Calculated properties

SrBaNa₂Sb₂ in P4̄m2, #115 was studied in r²SCAN, where its mean atomic volume equals 39 Å3/atom.

Within r2SCAN-L, Au₃KRb₂As₂ in R3̄m, #166 (under 2 GPa) is found to have a mean atomic volume of 28 Å3/atom.

Pd₄Ca₂SiGeAs₂ in Amm2, #38 was studied in HSE06, where its mean atomic volume equals 18 Å3/atom.

InScCs₂Br₆ in R3̄, #148 was studied in PET-MAD-S 1.6 (machine-learned potential), where its mean atomic volume equals 38 Å3/atom.

platinum dinitride in Pa3̄, #205 (+1.5% uniaxial strain parallel to [001]) was studied in r²SCAN, where its mean atomic volume equals 9 Å3/atom.

Within SevenNet-0 (machine-learned potential), ZrScF₆ in Fm3̄m, #225 is found to have a mean atomic volume of 19 Å3/atom.

Zn₂RbCsP₂ in P3̄m1, #164 was studied in PBEsol, where its mean atomic volume equals 26 Å3/atom.

InCuNiNb in F4̄3m, #216 was studied in r²SCAN, where its mean atomic volume equals 15 Å3/atom.

Within HISS, Ba₆SiGeO₂ in Imm2, #44 (under 2 GPa) is found to have a mean atomic volume of 29 Å3/atom.

In₄NiCoY₂ in Amm2, #38 was studied in HISS, where its mean atomic volume equals 20 Å3/atom.

Sc2SbTe in R3m was studied in rSCAN, where its mean atomic volume equals 26 Å3/atom.

InAlCr₈ in P1̄, #2 was studied in r²SCAN (remark: not the ground state; doubtful), where its mean atomic volume equals 12 Å3/atom.